Formula, Space group, System, Theory, Remark, Result
Sc₄N₂Se₃, "C2/m, monoclinic", "Ge_{N}, 1 of 6 replaced", HISS, -, computed E_LUMO − E_HOMO 0.919 eV; M_tot per cell 1 Bohr magnetons; largest on-site spin moment 0.307 Bohr magnetons
barium acetylide, "C2/c, monoclinic", "(010) surface plane, slab thickness = 7.1 Å", optB88-vdW, "doubtful: the cells may differ in a second way, such as a distortion that only some of them made, so their differences needn't come from the stated change", "computed direct gap Eg,dir 1.952 eV"
Cd₂ZnNAs, "P2₁/m, monoclinic", -, PET-MAD-S 1.6 (machine-learned potential), -, ω_max(Γ) of the simulation cell 584.4 cm-1
Nb₄AlSiC₂, "P6̄m2, hexagonal", -, MACE-MPA-0 (machine-learned potential), -, Hill shear modulus 88.70 GPa; Young's modulus (Voigt–Reuss–Hill average) 227.4 GPa; elastic tensor component C11 274.9 GPa; elastic tensor component C12 120.1 GPa; elastic tensor component C13 127.6 GPa; elastic tensor component C33 263.0 GPa